compound  space group  system  experimental value  method  longitudinal speed of sound in a polycrystal [km/s]  transverse speed of sound in a polycrystal [km/s]  elastic Debye temperature [K]
Cl1 Na1  -  -  longitudinal speed of sound 4.528 km/s (rock salt, 297 K, Hill average from single-crystal constants, resonance), transverse speed of sound 2.59 km/s (halite, isotropic polycrystal average), Debye temperature 297 K  GGA-PBEsol  4.620  2.650  313.3
F1 Li1  -  -  longitudinal speed of sound 7.16 km/s, transverse speed of sound 4.29 km/s (298 K), Debye temperature 740 K (0 K, calorimetric, low-temperature heat capacity)  PET-OMAD-S (machine-learned potential)  7.730  4.575  753.9
Al1 As1  -  ε_biax = -1.5% in the (001) plane  unstrained Al1 As1 (F-43m): longitudinal speed of sound 5.7 km/s (approximate, derived from GaAs/Al1 As1 superlattice line frequencies with elastic model, along growth axis, Raman folded acoustic phonons); unstrained Al1 As1 (cubic, F-43m): Debye temperature 417 K (300 K)  GGA-PBEsol  5.871  3.248  381.8
double perovskite Cs2AgInBr6  Fm-3m  -  -  WC  3.016  1.538  160.1
Hf1 Pt1 Si1  F-43m, cubic  -  -  PET-OMat-S (machine-learned potential)  4.844  2.510  314.3
rock-salt ScSb  Fm-3m, cubic  -  -  PET-OMAD-S (machine-learned potential)  4.533  2.533  289.3
TiWTaAl  F-43m  -  -  GGA-PBEsol  4.832  2.259  300.7
Al4 P3 Sb1  P-43m, cubic  -  -  GGA-PBEsol  6.593  3.679  432.8
Al1 As2 B1  P-4m2, tetragonal  ε_biax = +1% in the (001) plane  -  GGA-PBEsol  6.346  3.784  474.1
rock-salt SrO  -  -  longitudinal speed of sound 5.771 km/s (rock salt, single crystal, 298 K, Hill average from single-crystal constants, ultrasonic pulse), transverse speed of sound 3.43 km/s (300 K, Hill average of single-crystal elastic constants), Debye temperature 438.5 K (rock salt, 296 K, from elastic constants, Hill average of single-crystal elastic constants, ultrasonic pulse)  GGA-PBEsol  5.846  3.433  441.4
Ca1 Hg1  R-3m, rhombohedral  -  -  PET-OMAD-S (machine-learned potential)  2.968  1.687  189.2
Y4P3S  Pm-3m  -  -  DFT-LDA  6.375  3.791  452.9